1. Ta2Ni3Ge [P63/mmc], (10-10) surface, 8.4 Å film: DFT-PBEsol work function 4.5 eV
2. KH2NiPO5 [Pmn21], (100) surface, 11.0 Å film: hybrid DFT (HSE06) electron affinity 2.2 eV
3. palladium gold phosphide (Pd3AuP8) [R-3]: hybrid DFT (HSE06) density of states within about 0.4 eV of the Fermi level 0.306 states/eV per atom
4. Cs3Au2I [P4/mmm], S substituting for I, 1 in 4: PBEsol+D3 (remark: doubtful: the moment doesn't fit the electron count, so bands are partly filled on this k-mesh) net spin moment of the cell 0.808 μB, largest spin moment on one atom 0.703 μB
5. calcium nickel gallium silicide (Ca2Ni3GaSi4) [P-4m2], Hf_Ca, 1/8 substitution: hybrid DFT (HSE06) density of states within about 0.4 eV of the Fermi level 0.274 states/eV per atom
6. Ti-Ta-W compound TiTa2W5 [I4/mmm], Mn_Ti, 1/4 substitution: hybrid DFT (HSE06) substitution energy 1.7 eV
7. Hf-Zr-Nb-Sn compound HfZrNb2Sn2 [I4mm], (100) facet, t_film = 8.0 Å: SOGGA density of states within about 0.2 eV of the Fermi level 1.254 states/eV per atom
8. PtLa8As3Te4 [R-3m]: SCAN density of states within about 0.4 eV of the Fermi level 0.599 states/eV per atom
9. Sr-Mg compound Sr5Mg [P-62m], (10-10) facet, t_film = 6.1 Å: BLYP surface energy 0.4 J/m2
10. La-Au-Zn-Ga compound La2Au3Zn4Ga [P-4m2], Al_Zn (site 1 of 3), 1/16 substitution: DFT (r2SCAN) substitution energy -0.5 eV
11. Y-Mn-Pt compound YMnPt6 [P4/mmm], Zn_Pt (next to 4 Mn and 8 Pt), 1/24 substitution: DFT (r2SCAN) (remark: doubtful) net spin moment of the cell 18.45 μB
12. B1 indium(II) selenide, Gd_In, 1/16 substitution: SCAN+rVV10 (remark: doubtful: it includes the strain energy of another functional's geometry) substitution energy -3.0 eV
13. SnPt2O6, neutral Pt vacancy in a sheet, 27-atom cell: DFT (r2SCAN) (remark: doubtful) net spin moment of the cell 0.000 μB
14. scandium vanadium boride (ScVB4) [P6/mmm], (11-20) facet, t_film = 7.6 Å: hybrid DFT (HSE06) (remark: doubtful: it includes the strain energy of another functional's geometry) surface energy 3.5 J/m2
15. Pb2SeTe(101) surface [I4_1/amd], t_film = 11.2 Å: hybrid DFT (HSE06) surface energy 0.2 J/m2
16. Zr6C2O(010) surface [Pnnm], t_film = 5.6 Å: DFT-PBEsol work function 3.1 eV